[PBEsol] w-Al0.67Sc0.33N:Lu with Lu at 4.17% of cation sites, fully relaxed Al30Sc16Lu2N48 supercell, one special quasi-random structure: static permittivity perpendicular to c (at fixed strain) = 10.17, static permittivity along c (at fixed strain) = 14.49
[r²SCAN+rVV10] w-Al0.75Sc0.25N:La with La at 8.33% of cation sites, (0001) epitaxial film, 0% biaxial strain, alloy modeled by one Al32Sc12La4N48 SQS (remark: not checked against measurements): static permittivity perpendicular to c (at fixed strain) = 10.83, static permittivity along c (at fixed strain) = 14.72
[r2SCAN] wurtzite GaN with Mg on 25% of the cation sites and Ta on 12.5% of the cation sites, stress-free, one quasi-random Ga30Mg12Ta6N48 cell (remark: not checked against measurements): static permittivity perpendicular to c (at fixed strain) = 10.35, static permittivity along c (at fixed strain) = 12.03
[r²SCAN+rVV10] w-GaN:Gd with Gd at 33.3% of cation sites, fully relaxed Ga32Gd16N48 supercell, one special quasi-random structure (remark: not checked against measurements): static permittivity perpendicular to c (at fixed strain) = 11.98, static permittivity along c (at fixed strain) = 15.00